DFT results

Compound	Case	Theory	Remark	Most-stable-site segregation energy, bulk CoSi₂ same-site reference, negative when bound [eV]
interstitial H at the Σ5 (310)[001] symmetric tilt grain boundary in fluorite CoSi2	segregant areal density 1.12 nm^-2	RPBE	not checked against measurements; a lower structure may exist	-0.70